Task: estimate the r²SCAN+rVV10 result for the etch step (*N)2(*NH)SiBr + HF(g) + H2O(g) → (*N)2(*NH)SiF + HBr(g) + H2O(g) (HF replacing Br, with H2O as the proton's relay) on β-Si3N4(0001) with 6.0 NH2 and 6.0 NH per nm² (1.50 nm² cell) (remark: not checked against measurements).
Answer: E_coads (both molecules before reaction, negative when bound) -1.21 eV, overall reaction energy (isolated reactants to isolated products) -0.60 eV, relative energy of the adsorbed product state (separated reactants = 0) -1.42 eV and desorption energy E_des of both gas-phase products 0.82 eV

Q: What does PBEsol on HSE06 geometries give for the point defect Cdᵢ in Si (charge +1, spin 1/2, about Td symmetry, nucleus: Si with 4 Si at 2.34 to 2.35 Å, 4.88 Å from the atom with the most spin, mean of 4 alike) (remark: this charge is never the stable one; probably depends on the cell's size; the isotropic part lacks core polarization)?
A: The Fermi-contact hyperfine coupling a for silicon-29 is -59.3 MHz and the ²⁹Si dipolar hyperfine coupling T (A∥ = a_iso + 2T) is -3.64 MHz.

Q: What does r²SCAN give for a Ga atom (bonded to 5 O; 3.51 Å from the defect) at an O vacancy (charge +2; the missing O was bonded to 3 Ga; nearest metals Ga at 2.4 Å, Ga at 2.5 Å, Ga at 2.6 Å, Ga at 3.5 Å and Ga at 3.5 Å) in amorphous Ga₂O₃ (remark: such values missed their lab check; a learned potential made the glass; includes a lasting rearrangement of the glass)?
A: The ⁷¹Ga quadrupolar coupling constant C_Q is 15.7 MHz and the asymmetry parameter η of the electric field gradient tensor is 0.42.

Q: What does r²SCAN+SOC give for SrAg₂Ge₂ [I4/mmm, tetragonal] (r²SCAN geometry)?
A: The Sharvin conductance per unit area through the (001) plane is 0.547 ×10¹⁵ S/m², the Sharvin conductance per unit area through the (100) plane is 0.425 ×10¹⁵ S/m², the Sharvin conductance per unit area through the (110) plane is 0.429 ×10¹⁵ S/m², the Sharvin conductance per unit area through the (101) plane is 0.447 ×10¹⁵ S/m² and the Sharvin conductance per unit area through the (111) plane is 0.437 ×10¹⁵ S/m².

Task: estimate the HSE06 result for the point defect Ruᵢ in GaN (N↑ − N↓ equivalent to 0 μB at q = +2 and 1 μB at q = +1) (remark: one charge is never the lowest (negative U); from an extrapolated curve; such values missed their lab check).
Answer: relaxation energy in charge state +1, from the equilibrium geometry of charge state +2 0.88 eV and dimensionless Huang–Rhys coupling constant S for the defect relaxing in charge state +1 from its charge +2 geometry 26

Task: estimate the HSE06 (relaxed in HSE06) result for F on O's site in amorphous Ga-Zn oxide (Ga:Zn = 2:1) (at an O site originally bonded to Ga at 1.83 Å, Ga at 1.94 Å, Zn at 2.09 Å) (remark: a learned potential made the glass; not checked against measurements; one site in one model).
Answer: charge-state transition level (+/-) under the CBM -0.50 eV

Task: estimate the ωB97X-D3(BJ) result for the transition state for HfCl₄ + Si(OH)(OSiH₃)₃ → Hf(OSi(OSiH₃)₃)Cl₃ + HCl in the gas phase (singlet path; second reactant: a molecular model of a lone silanol; surface modeled: silica) (remark: another of the model's groups binds in the highest saddle, which may lie too low).
Answer: magnitude of the imaginary wavenumber 475 1/cm, r(Hf–O) for the extra bond linking the two reactants 2.32 Å, Mayer bond order (MBO) of the additional Hf–O bond linking the reactants 0.30 and Σq_Hirshfeld (atoms of reactant 1) 0.00 e

Q: What does r²SCAN give for the fcc Rh(111) / 4 atomic planes of W2N (fcc metal with ordered N in half of its octahedral holes)(001) / fcc Rh(111) junction (bottom-up layer order, 15:5:15 surface meshes in the common cell, largest strain 2%, in-plane misorientation of close-packed rows 4° between layers 1 and 2 and 4° between layers 2 and 3, crystal axes of the two leads aligned) (remark: an idealized interface; a layer is distorted or partly rebuilt; a lower structure may exist)?
A: The interlayer spacing between the lower Rh and the W₂N is 2.33 Å, the closest Rh-N approach between the lower Rh and the W₂N is 2.52 Å and the closest Rh-W approach between the lower Rh and the W₂N is 2.36 Å.

Q: What does rev-vdW-DF2//r²SCAN+rVV10 give for AlCl₃ adsorbed on hydroxylated wurtzite ZnO(0001) with 5.6 bridging OH per nm² (intact molecule, surface coverage 0.92 nm^-2) (remark: not checked against measurements; partly dissociated, with a bond stretched by over 18%; the slab has an unscreened polarization field; at best metastable, as a reacted form is lower in r2SCAN+rVV10; a bond of the surface opens)?
A: The binding energy relative to ½ Al₂Cl₆ (negative = more stable than ½ Al₂Cl₆) is -2.88 eV.

Task: estimate the HSE06 result for V_O near the interfaces of a HfO₂/SiO₂ bilayer on Si(110) (2.2 Å into the amorphous SiO2 from interface 2, the first interface of SiO2 with HfO2, at a site bonded to 1 Hf + 1 Si) (remark: one site in one model; one charge is only metastable; this method missed its lab check; includes rebonding).
Answer: vertical (Franck–Condon) transition level from charge state +1 to 0, above EV of Si 0.63 eV, lattice relaxation energy following the vertical +1 → 0 transition 1.25 eV and configuration-coordinate difference ΔQ between the +1 and 0 charge states 6.0 amu^½ Å

Q: What does transition-state theory on optB88-vdW//r²SCAN+rVV10 give for HfCl4 adsorbed on amorphous SiO₂ surface with an OH density of 4.1 nm⁻² (10 Pa gas pressure, 1.45 nm² cell) (remark: not checked against measurements; one patch of a glass that a learned potential made; the slab has a lower form)?
A: The log10(θ) at adsorption-desorption equilibrium for the intact molecule, 250 °C, reactions ignored is -2.1.

Q: What does scalar-relativistic r²SCAN give for the isolated neutral Rb–Pd diatomic system (lowest state found, E(AB) − E(A) − E(B)) (remark: not checked against measurements)?
A: The V(r = 0.3 Å) is 10240.4 eV, the V(r = 0.35 Å) is 6934.1 eV, the V(r = 0.4 Å) is 4928.1 eV, the V(r = 0.45 Å) is 3469.4 eV, the V(r = 0.5 Å) is 2491.6 eV and the V(r = 0.6 Å) is 1396.4 eV.

Q: What does transition-state theory on optB88-vdW//r²SCAN+rVV10 give for the reaction MoCl5 → MoCl4* + Cl* at a full inhibitor layer of aniline (bound by aniline → C6H6N* + ½ H2; 3.4 per nm²) on bare WC(0001), ending in W (10 Pa gas pressure, 0.88 nm² cell) (remark: not checked against measurements; each molecule is taken to wait as the bound ion; from a constrained structure, not a true saddle; the top may be a constrained point on the way into the layer; with estimated vibrations)?
A: The decadic logarithm of the reaction probability per incident molecule at 400 °C is 0.0.

Task: estimate the optB88-vdW//rev-vdW-DF2 result for the reaction SiH* → H* + Si* on Ni-terminated δ-Ni2Si(100) (axes b < a < c) (remark: not checked against measurements; the surface itself rearranges).
Answer: ΔE_rxn (species adsorbed separately) 0.01 eV

Q: What does ωB97M-V//ωB97X-D3(BJ) give for the gas-phase fragmentation reaction [AgCl(NH₃)]⁺ → [NH₃]⁺ + AgCl (remark: not checked against measurements)?
A: The D(0 K) is 2.18 eV.

Task: estimate the r²SCAN result for the half-displacement state of (0001)-plane slip along 1/3[1-100] in random hcp Ru₀.₉₁₇Mo₀.₀₈₃ (neglecting segregation) (remark: rough).
Answer: dilation normal to the fault plane 0.11 Å

Task: estimate the r²SCAN result for cleavage through a sheet of Zn on Cu sites in the (111) plane of Cu [Fm-3m] (4.52 Zn per nm² or 1 per 4 primitive cells of the plane, neutral cell, cut between atomic planes 2.06 Å apart).
Answer: cleavage stress σ at an opening of 0.25 Å (unrelaxed) 17.7 GPa, cleavage stress σ at an opening of 0.45 Å (unrelaxed) 20.9 GPa, cleavage stress σ at an opening of 0.65 Å (unrelaxed) 20.0 GPa, cleavage stress σ at an opening of 0.9 Å (unrelaxed) 16.6 GPa, cleavage stress σ at an opening of 1.4 Å (unrelaxed) 9.90 GPa and cleavage stress σ at an opening of 2.2 Å (unrelaxed) 3.70 GPa

Task: estimate the RPBE result for a single Ru adatom at an A step (with a square microfacet) of fcc Co(111).
Answer: distance to the nearest Co atom at the step's foot 2.46 Å, net Bader charge at the bottom of the step -0.18 e and absolute Hirshfeld spin magnetic moment at the base of the step 1.88 Bohr magnetons

Q: What does one-shot HSE06 on r²SCAN+rVV10 orbitals and geometries give for an unsupported (100) nanosheet comprising 8 cationic layers of t-ZrO₂ (P42/nmc) (3 adsorbed HF per face per 37 Å² surface unit cell, indices based on a 3.6 × 3.6 × 5.2 Å unit cell) (remark: not checked against measurements; it may have no barrier to the lower form; only metastable)?
A: The E_surf (mean of both faces, relative to the crystal and free HF at 0 K) is -0.80 J m⁻² and the relative energy ΔE taking the bulk m-phase (P21/c) and isolated HF at 0 K as zero is -136.9 meV per cation.

Q: What does PBEsol (partly with r²SCAN force constants) + T-matrix and Boltzmann transport give for the point defect Ca_Si in 3C-SiC [F-43m, cubic] (net charge -1, 1 unpaired e⁻, 1E20 defects/cc, temperature 300 K, relaxation-time approx., free-carrier scattering omitted) (remark: the same calculation in r2SCAN missed its lab check on dopants that give free carriers; the defect's scattering is probably a little low; leaves out scattering by the defect's spin or reorientation; may not be converged in the phonon mesh; from a small supercell, whose images affect the defect strongly; sensitive to a small gap between the defect's levels)?
A: The frequency below which phonons carry 50% of the heat is 4.0 THz and the phonon mean-free-path threshold below which 50% of heat conduction occurs is 170 nm.

Q: What does PBEsol ΔSCF on r²SCAN+rVV10 geometries give for an O atom (in CO; bonded to C) of the adsorbed product of the step Ru(dmbd)(CO)3 → Ru(dmbd)(CO)2* + CO* (dmbd = 2,3-dimethylbutadiene) on bare Rh(111) slab (coverage = 1.01/nm2) (remark: its lab check passed, but had no case like this; the product may have lower forms)?
A: The O 1s core-level binding energy (CLBE, Fermi-level reference, aligned to one measured peak) is 530.51 eV.

Q: What does rev-vdW-DF2//r²SCAN+rVV10 give for the etch step (*Ge)2(*GeH)GeH + H2O(g) + H2O(g) → (*Ge)(*GeH)GeH(OH) + *GeH + H2O(g) (H2O breaking the Ge-Ge back bond, with a second H2O as the proton's relay) on Ge(100)-(2×1), with one H on each dimer atom (1.28 nm² cell) (remark: not checked against measurements)?
A: The E_coads (both molecules before reaction, negative when bound) is -0.58 eV, the overall reaction energy (isolated reactants to isolated products) is 0.74 eV, the relative energy of the adsorbed product state (separated reactants = 0) is 0.35 eV and the desorption energy E_des of the volatile product is 0.38 eV.

Task: estimate the PBEsol on r²SCAN geometries result for the point defect Pd_Ti in TiN [Fm-3m, cubic] (remark: not checked against measurements).
Answer: heat of solution of palladium (references: bulk Pd and bulk Ti) 6.35 eV

Q: What does r²SCAN+rVV10 give for Be and Sn co-doped wurtzite AlN (12.5% and 12.5% of cation sites, respectively) (no applied stress, one SQS realization with cell contents Al₃₆Be₆Sn₆N₄₈)?
A: The ε11^S (static, ⊥ c) is 9.09 and the static dielectric tensor component ε33 at fixed strain is 10.69.

Task: estimate the HSE06 on r²SCAN geometries result for a Ga atom (bonded to 4 O; 2.42 Å from the defect) at an O vacancy holding two H (charge +2; as one H on metal and a hydroxyl; the missing O was bonded to 1 In and 2 Ga; nearest metals Ga at 1.6 Å, Ga at 2.0 Å, In at 2.6 Å, Ga at 3.2 Å and Ga at 3.3 Å) in amorphous In-Ga-Zn oxide (In:Ga:Zn = 1:4:1) (remark: such values missed their lab check; a learned potential made the glass).
Answer: ⁷¹Ga quadrupolar coupling constant C_Q 12.0 MHz

Q: What does ωB97M-V//r²SCAN+rVV10 give for the reaction OH* + APTES → C9H22NO3Si* + H2O (APTES = (3-aminopropyl)triethoxysilane) on amorphous Al2O3 with 7.2 OH per nm² (1.11 nm² cell) (remark: not checked against measurements; one patch of a glass that a learned potential made; the slab has a lower form)?
A: The E(adsorbed products) − E(separated reactants) is -1.59 eV, the overall reaction energy, separated reactants to separated products is -0.64 eV and the E_des of the gaseous product is 0.96 eV.

Task: estimate the DD-PBE0 result for one N atom replacing one O atom in amorphous In-Ga-Zn oxide (In:Ga:Zn atomic ratio 3:1:1) (O site, originally CN = 3 with r(O–In) = 2.06, 2.06, 2.17 Å, EC − EF = 0, w.r.t. ½N₂ and ½O₂) (remark: a learned potential made the glass; not checked against measurements, and a related check on crystals missed; one site in one model).
Answer: E_f (q = +1) 5.19 eV and E_f (q = -1) 3.47 eV

Task: estimate the PBE0-D3(BJ)//ωB97X-D3(BJ) result for the dissociation of gaseous Re(OH)₂ into Re(OH) and OH (remark: not checked against measurements; a ground state's spin is unsure).
Answer: bond dissociation energy at 0 K 4.53 eV

Task: estimate the B2GP-PLYP-D3(BJ)//ωB97X-D3(BJ) result for the gas-phase ion-pair formation e⁻ + Hf(MeCp)(NMe2)2 → Hf(MeCp)(NMe2)⁺ (rearranged) + NMe2⁻ + e⁻ (remark: not checked against measurements).
Answer: thermodynamic threshold (T = 0 K) 8.90 eV

Task: estimate the r²SCAN result for an O atom (bonded to 2 In and 1 Ga at 1.80 to 2.19 Å) in melt-quenched amorphous InGaZnO₄ (quench rate 270 K/ps) (no defects, quench #5) (remark: such values missed their lab check; a learned potential made the glass).
Answer: ¹⁷O quadrupole coupling constant (C_Q) 4.10 MHz and asymmetry parameter η of the electric field gradient tensor 0.26

Q: What does ωB97M-V/C-PCM//B3LYP-D4 give for the aqueous cleavage of the Si-N bond of Si(OH)3-NHSiH3 (a cluster model of silicon nitride) by water (3 further explicit waters, in pure water, associative path) (remark: this method missed its lab check; ωB97M-V's Si-N barriers are far below those from measured etch rates)?
A: The activation free energy at 25 °C (largest rise from the reactants or any earlier minimum) is 88.2 kJ/mol and the log10 of the pseudo-first-order Eyring rate constant per bond in s⁻¹ at 25 °C in pure water is -2.7.

Q: What does ωB97X-D3(BJ) give for the gas-phase abstraction PtCl2(CO)2 + CH3 → PtCl(CO)2 + CH3Cl?
A: The S(TS) − S(separated reactants) at 298 K and 1 bar on the doublet spin surface is -105.0 J/(mol K) and the ΔZPE‡ (doublet, relative to separated reactants) is 7.6 kJ/mol.